- Th3Bi2La2O12 (I4/mmm, #139), no spin: r2SCAN+rVV10 volume 16 Å³ per atom